First-principles data

With DFT (PBEsol), we obtain for Sc<sub>2</sub>HfAs<sub>3</sub> (I4/mmm) a calculated energy band gap of 0.00 eV.
With HSE06 hybrid DFT, we obtain for Ti<sub>3</sub>Pt<sub>4</sub>Bi<sub>4</sub> (I-42m) (+2% (100) biaxial strain, out-of-plane dimension fixed) a calculated energy band gap of 0.72 eV.
With HSE06+D3(BJ), we obtain for C7H5NS5 (P-1) (remark: doubtful: the cells may differ in a second way, such as a distortion that only some of them made, so their differences needn't come from the stated change) a calculated energy band gap of 1.73 eV.
Calculations on Sr2AsI (R-3m) with RS-DDH yield a calculated energy band gap of 2.59 eV.
Calculations on B1 TaC with WC yield a calculated energy band gap of 0.00 eV.
With HSE06 hybrid DFT, we obtain for Sr3Ca3As4P2 (P-62m) a calculated energy band gap of 0.79 eV.
With r²SCAN+rVV10, we obtain for SnGeSe<sub>2</sub> (Pmc2<sub>1</sub>) a calculated energy band gap of 0.93 eV.
With rVV10, we obtain for 1T-TaS<sub>2</sub> (P-3m1) a calculated energy band gap of 0.00 eV.
Calculations on MgPbSe<sub>2</sub> (P4/mmm) with HSE12s yield a calculated energy band gap of 0.00 eV.
Calculations on Ti<sub>2</sub>TaAl<sub>3</sub> (Cmmm) (ε = -3.6% along [100], all other strain components zero) with r2SCAN meta-GGA yield a calculated energy band gap of 0.00 eV.
With HSE06 hybrid DFT, we obtain for Mo<sub>2</sub>CrTaN<sub>4</sub> (P-3m1) (lattice fixed to that of Mo<sub>2</sub>CrRuN<sub>4</sub>) a calculated energy band gap of 0.00 eV.
With ωB97X, we obtain for ScTlF<sub>6</sub> (R-3) a calculated energy band gap of 11.38 eV.
With HSE06 hybrid DFT, we obtain for Pt<sub>7</sub>Cu (Fm-3m) (-1% [111] uniaxial strain) a calculated energy band gap of 0.00 eV.
With HSE06 hybrid DFT, we obtain for Ba2Lu2S5 (Ima2) a calculated energy band gap of 2.89 eV.
With HSE06 hybrid DFT, we obtain for HCoOCl (P63mc) (spins up-down-up-down) a calculated energy band gap of 3.82 eV.
Calculations on BaIrPtO6 (P312) (-0.5% biaxial strain in the (0001) plane) with OFR2 yield a calculated energy band gap of 0.00 eV.
With SCAN0, we obtain for COTe (R3m) (+2% uniaxial strain along [11-20], other dimensions held) a calculated energy band gap of 4.88 eV.
Calculations on KYHfTiO<sub>6</sub> (F-43m) (2 GPa) with GW (G₀W₀@HSE06) yield a calculated energy band gap of 4.34 eV.
Calculations on Ti<sub>2</sub>Ni<sub>3</sub>Cu<sub>3</sub> (R32) with HSE06 hybrid DFT yield a calculated energy band gap of 0.00 eV.
With HSE06 hybrid DFT, we obtain for Ca2SmIr (Cmcm) a calculated energy band gap of 0.00 eV.
With PBEsol+DMFT, we obtain for HfMnPtRh (F-43m) a calculated energy band gap of 0.00 eV.
With HSE06 hybrid DFT, we obtain for V<sub>4</sub>Co<sub>5</sub>Sb<sub>5</sub> (I-4) (under biaxial strain of -1% in the (100) plane) a calculated energy band gap of 1.32 eV.
Calculations on Co<sub>4</sub>NiAl<sub>3</sub> (P4mm) (+1.12% [001]/[100] shear strain) with r2SCAN meta-GGA yield a calculated energy band gap of 0.00 eV.
With DFT-LDA, we obtain for PtTaF6 (C2/m) (-3.6% biaxial strain in the (100) plane) a calculated energy band gap of 0.00 eV.
Calculations on TaNiGa (F-43m) with HSEsol yield a calculated energy band gap of 0.42 eV.
Calculations on MgCdTe<sub>2</sub> (Amm2) (+2% [010] uniaxial strain) with HSE06 hybrid DFT yield a calculated energy band gap of 2.13 eV.
With r2SCAN meta-GGA, we obtain for Mg2TaO3 (Immm) (on the lattice of Mg2VO3) (remark: doubtful: a missing or small moment may come from starting with too little spin, or none) a calculated energy band gap of 0.00 eV.
With r2SCAN meta-GGA, we obtain for Y<sub>4</sub>N<sub>2</sub>STe<sub>2</sub> (C2/m) (+0.8% [001] uniaxial strain) a calculated energy band gap of 1.19 eV.
Calculations on Sn<sub>2</sub>SeTe (Cm) (+1% [100] uniaxial strain) with LDA (VWN) yield a calculated energy band gap of 0.29 eV.
With MN15-L, we obtain for Sn<sub>6</sub>Se<sub>5</sub> (C2/m) a calculated energy band gap of 0.00 eV.
Calculations on Li2TiF6 (P42/mnm) (at 9 GPa) with GW (G₀W₀@HSE06) yield a calculated energy band gap of 9.59 eV.
With vdW-DF-cx, we obtain for HfZr<sub>2</sub>S<sub>3</sub>Se<sub>3</sub> (Cm) (under biaxial strain of +1.6% in the (001) plane) a calculated energy band gap of 0.73 eV.